Simulation summary

Task: estimate the HSE06 hybrid DFT result for Si at the As position in CaMgAsO4F (C2/c, monoclinic).
Answer: (0/-) defect level above the top of the valence band 1.40 eV and (0/-) defect level below the bottom of the conduction band 4.92 eV

Q: What does HSE06 hybrid DFT give for As on N's site next to Li on Ga's site in wurtzite GaN (P63mc) (remark: As_N–Li_Ga(+4) can rearrange into a lower defect; As_N–Li_Ga(+4) may not be converged; As_N–Li_Ga(+2) can rearrange into a lower defect; As_N–Li_Ga(+2) has rearranged away from the named sites; As_N–Li_Ga can rearrange into a lower defect; a lower state of As_N–Li_Ga(+4) may be missing)?
A: The (4+/2+) defect level above the top of the valence band is 0.21 eV and the (4+/2+) defect level below the bottom of the conduction band is 2.99 eV.